{"compound": "gaseous AlH2(NHMe)", "system": "name: dihydrido(methylamido)aluminium", "method": "CCSD(T)//ωB97X-D3(BJ)", "remark": "not checked against measurements; the ion is at best metastable", "adiabatic electron affinity (EA_a) [eV]": -0.14, "E(neutral) − E(anion) at the anion's equilibrium geometry [eV]": 0.49}
{"compound": "clean W(100)", "system": "one impact of a neutral 15 eV He atom, incident along the normal, on a line that passes 0.35 Å from W 1.5 Å below the top and 1.87 Å from W 3.1 Å below the top, slab at 0 K, depths below the host's highest atom, negative above it", "method": "r2SCAN molecular dynamics", "remark": "one trajectory, not a mean", "projectile kinetic energy at 0.5 fs [eV]": 14.89, "projectile kinetic energy at 2.9 fs [eV]": 14.64, "projectile kinetic energy at 5.4 fs [eV]": 14.02, "projectile kinetic energy at 7.9 fs [eV]": 12.79, "projectile kinetic energy at 10.6 fs [eV]": 11.11, "projectile kinetic energy at 14.2 fs [eV]": 1.72}